First-principles data

[r2SCAN meta-GGA] CsBa2La4Al3Ti2Ta2O22 (P21/c): volume = 13.0 Å³/atom
[r²SCAN+rVV10] NaBa3Hf3O8F3 (P4/nmm), no spin: volume = 14.5 Å³/atom
[r2SCAN meta-GGA] LiTiO2 (I41/amd): volume = 8.6 Å³/atom
[r²SCAN+rVV10] TbEr3Br6 (P2/m): volume = 28.9 Å³/atom
[vdW-DF-cx] Pt8Cu7In3 (Cmmm): volume = 14.5 Å³/atom
[r²SCAN+rVV10] Cs2AuH2 (I4/mmm): volume = 36.4 Å³/atom
[r2SCAN meta-GGA] Ba2Y3Ge4 (Pnma): volume = 28.0 Å³/atom
[r2SCAN meta-GGA] yttrium iridate (Fd-3m): volume = 11.9 Å³/atom